compound; system; functional; result
(Sr, Sn) co-doped layered hexagonal GaN with 4.17% Sr and 4.17% Sn on the cation sites, layers held flat; fully relaxed Ga44Sr2Sn2N48 supercell, one special quasi-random structure; r²SCAN+rVV10; "mean net Bader charge of Ga 1.69 e; mean net Bader charge of Sr 1.41 e; mean net Bader charge of Sn 2.14 e; mean net Bader charge of N -1.70 e"
(Mg, Ta) co-doped layered hexagonal GaN with 4.17% Mg and 2.08% Ta on the cation sites, layers held flat; fully relaxed Ga45Mg2TaN48 supercell, one special quasi-random structure; r²SCAN+rVV10; "mean net Bader charge of Ga 1.70 e; mean net Bader charge of Mg 1.71 e; mean net Bader charge of Ta 2.56 e; mean net Bader charge of N -1.72 e"
rocksalt-structured GaN with 4.17% of its cation sites taken by Li and 8.33% by Hf; fully relaxed Ga42Hf4Li2N48 supercell, one special quasi-random structure; r²SCAN+rVV10; "mean net Bader charge of Ga 1.74 e; mean net Bader charge of Li 0.89 e; mean net Bader charge of Hf 2.45 e; mean net Bader charge of N -1.76 e"
(Sr, Ti) co-doped layered hexagonal GaN with 4.17% Sr and 4.17% Ti on the cation sites, layers held flat; fully relaxed Ga44Sr2Ti2N48 supercell, one special quasi-random structure; r²SCAN+rVV10; "mean net Bader charge of Ga 1.69 e; mean net Bader charge of Sr 1.40 e; mean net Bader charge of Ti 2.07 e; mean net Bader charge of N -1.70 e"
GaN in the flat-layer P6_3/mmc-type hexagonal structure (planarity imposed), 33.3% of cation sites occupied by Lu; wz (0001) in-plane lattice, ε∥ = -2%, 1 SQS, Ga32Lu16N48; r²SCAN+rVV10; "mean net Bader charge of Ga 1.62 e; mean net Bader charge of Lu 1.94 e; mean net Bader charge of N -1.73 e"